DFT results

Cd2 I2 S1 [R-3m] by r²SCAN+rVV10 => volume 29 Å3/atom
Te1 Zn1 by r²SCAN => dn_avg/dP -4.86 10⁻³ per GPa, stress-optical constant C_max 31.27 per TPa, max. AOFM for longitudinal acoustic waves 13.3 10⁻¹⁵ s³/kg